Computed values

| Crystal | Space group | Case | Functional | Remark | Highest zone-center phonon frequency [cm⁻¹] |
|---|---|---|---|---|---|
| ThSi (thorium monosilicide) | No. 194 | uniaxial [0001] strain of -3% | PET-OMat-S (machine-learned potential) | without LO-TO splitting | 275 |
| PbSeO₃ (lead selenite) | No. 11 | under biaxial strain of +1.6% in the (001) plane | r2SCAN+rVV10 | without LO-TO splitting | 789 |